Calculated properties

Within PET-OMat-S (machine-learned potential), the (11-20) facet of GaAl2As3 (space group P3m1) (thickness t = 4.0 Å) is found to have a surface energy of 0.53 J/m².

A 2D form of Bi2Te2Se (space group R-3m) (1-layer-thick film) was studied in DFT (LDA), where its ionization energy equals 5.53 eV.

Within DFT (PBEsol), the (010) surface of AgAlO2 (space group Pna21) (10.3 Å film) is found to have an electron affinity of 5.23 eV.

The (010) surface of CoNiB2 (space group Amm2) (4.3 Å film) was studied in DFT (r2SCAN) (remark: doubtful: it includes the strain energy of another functional's geometry), where its surface energy equals 3.08 J/m².

Within DFT (PBE), YAlTaNbO8 (space group P2) is found to have a density of 6.092 g/cm³, a mean distance to the nearest neighbour of 1.941 Å, a lattice constant a of 4.825 Å, a lattice constant b of 5.730 Å, a lattice constant c of 5.106 Å and a β of the conventional cell of 91.10 °.

Within DFT (PBE), the (100) facet of ordered RuGe0.5Si0.5 (space group P21) (thickness t = 14.4 Å) is found to have a work function of 4.56 eV.

Cu2SO5 (space group C2/m) was studied in DFT (PBE), where its formation energy equals -0.89 eV per atom. In experiments on it, the formation enthalpy is -223.8 kcal/mol (single crystal, 298 K).

The (001) surface of VNbSe4 (space group P21/c) (8.6 Å film) was studied in DFT (r2SCAN), where its magnetic moment equals 0.20 μB per atom.

Se_Sb (site 1 of 3) in BiSbTe2 (space group P3m1) (1 out of 9) was studied in PBE+D3(BJ), where its lattice constant a equals 4.275 Å, its lattice constant c equals 24.73 Å, its mean distance from the doped site to its 3 nearest neighbours equals 2.855 Å and its change in volume per atom equals -0.786 %.

Within PBE+D3(BJ), the (110) facet of chalcopyrite CaGeN2 (thickness t = 3.8 Å) is found to have an ionization energy of 4.14 eV.

The (100) surface of Li2MgZrO4 (space group I-4m2) (8.4 Å film) was studied in rigid-ion Morse (force field), where its surface energy equals 1.35 J/m².

Within DFT (LDA), LiAgTa2O6 (space group R32) is found to have a shear modulus (Hill average) of 70.61 GPa, a Young's modulus (Hill average) of 187.2 GPa, a highest zone-centre vibration of the computed cell of 915.5 cm⁻¹, a Poisson's ratio (Hill average) of 0.326, a longitudinal speed of sound in a polycrystal of 5.627 km/s and a transverse speed of sound in a polycrystal of 2.862 km/s.